| crystal | symmetry | system | functional | energy of substitution [eV] |
|---|---|---|---|---|
| trigonal ordered Mg0.5Zn0.5S0.75Se0.25 | P3m1 | Cl_Se defect, 1 in every 4, with +1.6% equibiaxial strain parallel to (0001) in the ordered crystal's frame | PET-OMat-S (machine-learned potential) | 0.4 |